formula & symmetry & case & theory & remark & result \\
\hline
solid Ca(C14H23)2(thf) (C14H23 has SMILES CC(C)c1cc(C(C)C)c(C(C)C)[cH-]1) & - & molecular solid in C2/c, primitive cell of 2 formula units, assumed to pack like the corresponding strontium compound & rev-vdW-DF2 & - & density ρ 1.108 g/cm^3; unit-cell length along the unique axis 12.441 Å \\
orthorhombic Pca2_1 Hf$_{0.5}$Zr$_{0.5}$O$_2$ with Al and Ga on 3.12% and 3.12% of the cation sites and compensating V_O on 1.56% of the O sites & - & fully relaxed, single Hf$_{15}$Zr$_{15}$AlGaO$_{63}$ SQS & r2SCAN+rVV10 & - & density ρ 8.031 g/cm^3; effective IR-active phonon frequency 290 cm-1 \\
Sr-doped polar orthorhombic Hf$_{0.5}$Zr$_{0.5}$O$_2$ (Pca2₁) with Sr on 9.38% of cation sites and charge-compensating vacancies on 4.69% of O sites & - & fully relaxed, single Zr$_{15}$Hf$_{14}$Sr$_3$O$_{61}$ SQS & r2SCAN+rVV10 & - & density ρ 7.674 g/cm^3; effective IR-active phonon frequency 283 cm-1 \\
solid In2(C4H10N2O2)(Me)4 (C4H10N2O2 has SMILES CN([O-])CCN(C)[O-]) & - & molecular crystal, space group Pbcn, 4 formula units per primitive cell, hypothetical packing copied from the Ga analogue & rev-vdW-DF2 & the real compound may be bridged, and far less volatile & density ρ 1.940 g/cm^3; minimum cell length 7.681 Å; second-largest lattice constant 11.010 Å; lattice constant along the longest cell axis 16.519 Å \\
titanium disilicide & #70 & C randomly substituted for Si, Si-site fraction 18%, overall site fraction 11.9/100 & PBEsol & the lattice partly rebuilt itself on relaxing & density ρ 4.11 g/cm^3; relative volume difference from the pristine crystal with the same number of sites (uncertain by 0.5 percentage points or more) -3.9 % \\
solid Y(C5Me5)2(allyl) & - & crystal of discrete molecules packed in P21/c, 4 f.u. in the primitive cell & rev-vdW-DF2 & - & density ρ 1.284 g/cm^3; unit-cell length along the unique axis 17.413 Å \\
Y,Si-codoped t-HfO$_2$ (P42/nmc) with 6.25% Y and 3.12% Si on the cation sublattice and 1.56% of O sites vacant for charge compensation & - & fully relaxed, single Hf$_{29}$Y$_2$SiO$_{63}$ SQS & r2SCAN+rVV10 & - & density ρ 10.051 g/cm^3; effective IR-active phonon frequency 212 cm-1 \\
HfSiO$_4$ with an amorphous structure & - & over 5 realizations of a 108-atom cell & r2SCAN+rVV10 & a learned potential made the glass & density 5.44 g/cm³ \\
(La, Ta) co-doped monoclinic Hf$_{0.5}$Zr$_{0.5}$O$_2$ (P21/c) with 12.5% La and 12.5% Ta on the cation sites & - & fully relaxed, single Hf$_{12}$Zr$_{12}$La$_4$Ta$_4$O$_{64}$ SQS & r2SCAN+rVV10 & - & density ρ 8.093 g/cm^3; effective IR-active phonon frequency 317 cm-1 \\
Sc-doped monoclinic HfO$_2$ (P21/c) with Sc on 12.5% of cation sites and charge-compensating vacancies on 3.12% of O sites & - & epitaxial constraint: polar phase (001), biaxial strain -2%, orientation of lowest energy for this phase, 1 SQS, Hf$_{28}$Sc$_4$O$_{62}$ & r2SCAN+rVV10 & - & density ρ 9.627 g/cm^3; effective IR-active phonon frequency 367 cm-1 \\
hafnium(III) nitride & #225 & B randomly substituted for N, N-site fraction 24%, overall site fraction 12.0/100 & PBEsol & - & density ρ 13.4 g/cm^3; relative volume difference from the pristine crystal with the same number of sites (uncertain by 0.5 percentage points or more) 4.7 % \\
In-doped wurtzite AlN with In on 8.33% of cation sites & - & film orientation (0001), -1% biaxial strain, Al$_{44}$In$_4$N$_{48}$ simulation cell, one quasi-random structure & r2SCAN+rVV10 & - & density ρ 3.789 g/cm^3; effective polar phonon frequency normal to the c axis 671 cm-1; effective polar optical phonon frequency parallel to the c axis 616 cm-1 \\
wurtzite AlN alloyed with Mg and Ti at 8.33% and 8.33% of the cation sites, respectively & - & film orientation (0001), 0% biaxial strain, Al$_{40}$Mg$_4$Ti$_4$N$_{48}$ simulation cell, one quasi-random structure & r2SCAN+rVV10 & - & density ρ 3.306 g/cm^3; effective polar phonon frequency normal to the c axis 650 cm-1; effective polar optical phonon frequency parallel to the c axis 567 cm-1 \\
La,Gd-codoped t-ZrO$_2$ (P42/nmc) with 3.12% La and 3.12% Gd on the cation sublattice and 1.56% of O sites vacant for charge compensation & - & fully relaxed, single Zr$_{30}$LaGdO$_{63}$ SQS & r2SCAN+rVV10 & - & density ρ 6.160 g/cm^3; effective IR-active phonon frequency 210 cm-1 \\
Al$_3$Hf & #139 & Al randomly substituted for Hf, tetragonal D022, Hf-site defect fraction 25%, equivalent to 6.2 in every 100 lattice sites & PBEsol & - & density ρ 5.46 g/cm^3; relative volume difference from the pristine crystal with the same number of sites (uncertain by 0.5 percentage points or more) -0.6 % \\
wurtzite AlN alloyed with Ca and Ti at 8.33% and 8.33% of the cation sites, respectively & - & film orientation (0001), -1% biaxial strain, Al$_{40}$Ca$_4$Ti$_4$N$_{48}$ simulation cell, one quasi-random structure & r2SCAN+rVV10 & - & density ρ 3.352 g/cm^3; effective polar phonon frequency normal to the c axis 637 cm-1; effective polar optical phonon frequency parallel to the c axis 558 cm-1 \\
NiSi & Pnma & randomly placed C atoms on Si sites, 3.1 per 100 lattice sites, or 6% of the Si sites & PBEsol & - & density ρ 6.12 g/cm^3; relative volume difference from the pristine crystal with the same number of sites (uncertain by 0.5 percentage points or more) -1.7 % \\
polar orthorhombic (Pca21) HfO2 with In on 6.25% of the cation sites and compensating vacancies on 1.56% of the O sites & - & (001) film at -2% biaxial strain, one quasi-random Hf30In2O63 cell & r2SCAN+rVV10 & - & density ρ 10.556 g/cm^3; effective IR-active phonon frequency 326 cm-1 \\
solid Ru(C14H15)(C5Me5) (C14H15 has SMILES Cc1c2c(c(C)[c-]3cccc13)CCC2) & - & crystal of discrete molecules packed in P-1, 2 f.u. in the primitive cell & rev-vdW-DF2 & - & density ρ 1.468 g/cm^3 \\
(Lu, Nb) co-doped monoclinic HfO$_2$ (P21/c) with 3.12% Lu and 3.12% Nb on the cation sites & - & fully relaxed, single Hf$_{30}$LuNbO$_{64}$ SQS & r2SCAN+rVV10 & - & density ρ 10.064 g/cm^3; effective IR-active phonon frequency 344 cm-1 \\
wz-Zn$_{0.67}$Mg$_{0.33}$O with Y and compensating vacancies on 4.17% and 2.08% of the cation lattice sites, respectively & - & fully relaxed, single Zn$_{29}$Mg$_{16}$Y$_2$O$_{48}$ SQS & r2SCAN+rVV10 & - & density ρ 4.710 g/cm^3; effective polar phonon frequency normal to the c axis 435 cm-1; effective polar optical phonon frequency parallel to the c axis 364 cm-1 \\
P42/nmc-phase ZrO$_2$ whose cation sites are 3.12% Ba and whose O sites are 1.56% vacant, the vacancies compensating the dopant & - & epitaxial constraint: polar phase (111), biaxial strain +3%, orientation of lowest energy for this phase, 1 SQS, Zr$_{31}$BaO$_{63}$ & r2SCAN+rVV10 & the tetragonal cell is distorted, and is tetragonal only on average & density ρ 5.885 g/cm^3; effective IR-active phonon frequency 230 cm-1 \\
cobalt disilicide & #225 & random distribution of interstitial carbon, 2.9 defects per 100 lattice sites, starting position selected by DFT screening & PBEsol & the interstitials may not be on their most stable site & density ρ 5.02 g/cm^3; relative volume difference from the pristine crystal with the same number of sites (uncertain by 0.5 percentage points or more) 2.4 % \\
wz-AlN with Si and compensating vacancies on 6.25% and 2.08% of the cation lattice sites, respectively & - & film orientation (0001), +3% biaxial strain, Al$_{44}$Si$_3$N$_{48}$ simulation cell, one quasi-random structure & r2SCAN+rVV10 & - & density ρ 3.135 g/cm^3; effective polar phonon frequency normal to the c axis 621 cm-1; effective polar optical phonon frequency parallel to the c axis 576 cm-1 \\
wz-AlN with Hf and compensating vacancies on 6.25% and 2.08% of the cation lattice sites, respectively & - & film orientation (0001), -1% biaxial strain, Al$_{44}$Hf$_3$N$_{48}$ simulation cell, one quasi-random structure & r2SCAN+rVV10 & - & density ρ 3.943 g/cm^3; effective polar phonon frequency normal to the c axis 662 cm-1; effective polar optical phonon frequency parallel to the c axis 595 cm-1 \\
tetragonal (P42/nmc) ZrO2 with Mg on 3.12% of the cation sites and compensating vacancies on 1.56% of the O sites & - & clamped to the polar phase's (001) plane at -1% biaxial strain, in its own lowest orientation, one quasi-random Zr31MgO63 cell & r2SCAN+rVV10 & - & density ρ 6.028 g/cm^3; effective IR-active phonon frequency 222 cm-1 \\
amorphous form of TaN & - & nonmagnetic calculation & PBEsol on rescaled r2SCAN cells & not checked against measurements; a learned potential made the glass & density (ρ) 13.59 g/cm^3 \\
wurtzite GaN alloyed with Zn and Zr at 4.17% and 4.17% of the cation sites, respectively & - & fully relaxed, single Ga$_{44}$Zn$_2$Zr$_2$N$_{48}$ SQS & r2SCAN+rVV10 & - & density ρ 6.101 g/cm^3; effective polar phonon frequency normal to the c axis 546 cm-1; effective polar optical phonon frequency parallel to the c axis 516 cm-1 \\
Mg-doped monoclinic HfO$_2$ (P21/c) with Mg on 3.12% of cation sites and charge-compensating vacancies on 1.56% of O sites & - & epitaxial constraint: polar phase (001), biaxial strain +3%, orientation of lowest energy for this phase, 1 SQS, Hf$_{31}$MgO$_{63}$ & r2SCAN+rVV10 & - & density ρ 9.800 g/cm^3; effective IR-active phonon frequency 336 cm-1 \\
tetragonal polymorph of ZrO$_2$ (P42/nmc) with cerium replacing 6.25% of the host cations & - & epitaxial constraint: polar phase (111), biaxial strain 0%, orientation of lowest energy for this phase, 1 SQS, Zr$_{30}$Ce$_2$O$_{64}$ & r2SCAN+rVV10 & - & density ρ 6.154 g/cm^3; effective IR-active phonon frequency 211 cm-1 \\
Ba-doped polar orthorhombic HfO$_2$ (Pca2₁) with Ba on 3.12% of cation sites and charge-compensating vacancies on 1.56% of O sites & - & film orientation (111), 0% biaxial strain, Hf$_{31}$BaO$_{63}$ simulation cell, one quasi-random structure & r2SCAN+rVV10 & - & density ρ 10.377 g/cm^3; effective IR-active phonon frequency 305 cm-1 \\
Al4Ca & I4/mmm & antisite disorder, long-range order parameter 0.00, where 1 is ordered and 0 random & PBEsol & the lattice partly rebuilt itself on relaxing; a cell changed shape, which a film might not allow & density ρ 2.40 g/cm^3; relative volume difference from the pristine crystal with the same number of sites (uncertain by 0.5 percentage points or more) -1.2 % \\